Computed values

Compound, Symmetry, Theory, Shear modulus [GPa], Young's modulus [GPa]
CsTlCu2O2, "P-4m2, tetragonal", r2SCAN+U, 6, 16
Bi6Sn4Te5, P-3m1, r2SCAN+rVV10, 10, 29
rock-salt RbH, "Fm-3m, cubic", r²SCAN, 9, 21
TiSb2, "I4/mcm, tetragonal", r2SCAN+rVV10, 59, 146